DFT results

Within TM, NiGaSn2O6 [R3] is found to have a density of states within about 0.2 eV of the Fermi energy of 0.296 states/eV per atom, a spin polarization near the Fermi level of -75.28 % and a maximum spin magnetic moment on a single atom of 1.436 Bohr magnetons.
orthorhombic CrB (+3% shear, axes [001] and [010]) was studied in LDA, where its density of states within about 0.2 eV of the Fermi energy equals 0.646 states/eV per atom, its Fermi velocity averaged over the Fermi surface equals 3.502 10⁵ m/s, its strain-induced change in total energy equals 5.553 meV atom⁻¹ and its shearing stress equals 7.423 GPa.
hexagonal NbB2 was studied in WC, where its density of states within about 0.2 eV of the Fermi energy equals 0.347 states/eV per atom and its Fermi velocity averaged over the Fermi surface equals 8.173 10⁵ m/s.
Hf3Ti2In3 [Immm] was studied in GGA-PBEsol, where its density of states within about 0.2 eV of the Fermi energy equals 0.810 states/eV per atom, its G_VRH equals 50.28 GPa, its VRH Young's modulus equals 131.4 GPa, its VRH Poisson's ratio equals 0.307, its longitudinal wave velocity of the polycrystalline aggregate equals 4.206 km/s and its vt (polycrystal) equals 2.220 km/s.
Within r2SCAN+rVV10, Hf2WS5Te [P3m1] (remark: doubtful) is found to have a density of states within about 0.2 eV of the Fermi energy of 0.245 states/eV per atom.
Within mBEEF, Ru3Pt2NiAl2 [P4/mmm] (+5.4% shear, axes [001] and [110]) is found to have a density of states within about 0.2 eV of the Fermi energy of 0.925 states/eV per atom.
La2Au6Al [P-3m1] was studied in r²SCAN (remark: doubtful), where its density of states within about 0.2 eV of the Fermi energy equals 0.394 states/eV per atom.
Rh2Co3 [Fmmm] (pressurized to 10 GPa) was studied in r²SCAN, where its density of states within about 0.2 eV of the Fermi energy equals 1.076 states/eV per atom, its spin polarization near the Fermi level equals -47.77 % and its maximum spin magnetic moment on a single atom equals 2.027 Bohr magnetons.
Within r2SCAN+SOC, Zr2Ir3CuSi4 [P-4m2] (biaxially strained by +2% in the (001) plane) is found to have a density of states within about 0.2 eV of the Fermi energy of 0.411 states/eV per atom.
Ca2HfNbSe6 [P4/mmm] (with the lattice vectors of Sr2HfNbSe6) was studied in GGA-PBEsol, where its density of states within about 0.2 eV of the Fermi energy equals 0.336 states/eV per atom.
La3Si2 [P4/mbm] (with the lattice vectors of Pu3Si2) was studied in N12, where its density of states within about 0.2 eV of the Fermi energy equals 0.987 states/eV per atom.
Within r2SCAN+SOC, Ca2Al3Ga5 [C222] is found to have a density of states within about 0.2 eV of the Fermi energy of 0.226 states/eV per atom.
Na4CuP2 [R-3m] was studied in r²SCAN, where its density of states within about 0.2 eV of the Fermi energy equals 0.516 states/eV per atom.
La2Ir3GeSi4 [P-4m2] (at 1.5 GPa) was studied in BEEF-vdW, where its density of states within about 0.2 eV of the Fermi energy equals 0.547 states/eV per atom.
Within PBEsol+SOC, UCo5Si3 [P4/mmm] ((001) in-plane biaxial strain of +2.25%, no out-of-plane cell relaxation) (remark: doubtful: a control may not isolate what it is meant to, or may not be quite as described) is found to have a density of states within about 0.2 eV of the Fermi energy of 1.502 states/eV per atom and a maximum spin magnetic moment on a single atom of 1.260 Bohr magnetons.
YAuSi [P63/mmc] (with the lattice vectors of YCuSi) was studied in r²SCAN, where its density of states within about 0.2 eV of the Fermi energy equals 0.390 states/eV per atom, its G_VRH equals 69.69 GPa, its VRH Young's modulus equals 183.2 GPa, its elastic stiffness coefficient c11 equals 320.4 GPa, its elastic stiffness coefficient c12 equals 156.6 GPa and its elastic stiffness coefficient c13 equals 124.4 GPa.